{"compound": "niobium nitride", "space_group": "Fm-3m", "method": "r2SCAN meta-GGA", "mass density [g/cm^3]": 8.27, "decomposition energy (negative if stable) [meV/atom]": 230, "cohesive energy [eV atom⁻¹]": 6.70, "total DOS at the Fermi energy [per eV per atom]": 0.43, "experiment": "density 8360 kg/m³, or 8.36 g/cm³ (cubic), cohesive energy 7.49 eV per atom (NaCl type)"}
{"compound": "CrTa2S6", "space_group": "C2/m", "method": "r2SCAN+rVV10", "mass density [g/cm^3]": 5.64, "decomposition energy (negative if stable) [meV/atom]": 10, "cohesive energy [eV atom⁻¹]": 5.44, "total DOS at the Fermi energy [per eV per atom]": 0.26}
{"compound": "Ga2MoO6", "space_group": "P4_2/mnm", "method": "r2SCAN+rVV10", "mass density [g/cm^3]": 5.97, "decomposition energy (negative if stable) [meV/atom]": 53, "cohesive energy [eV atom⁻¹]": 5.31}
{"compound": "CrB-type HfPt", "method": "r2SCAN meta-GGA", "mass density [g/cm^3]": 16.72, "decomposition energy (negative if stable) [meV/atom]": -141, "cohesive energy [eV atom⁻¹]": 7.28, "total DOS at the Fermi energy [per eV per atom]": 0.40}